Simulation summary

rutile TiO2, (110) slab, 16.2 Å film | DFT-PBEsol | surface energy σ 0.7 J/m2; vs observed: TiO2 (rutile, P42/mnm): mean surface energy = 2.2 J/m² (surface enthalpy)
SrZnPF [P4/nmm], (100) surface, 4.0 Å film | PET-OMat-S (machine-learned potential) | surface energy σ 0.6 J/m2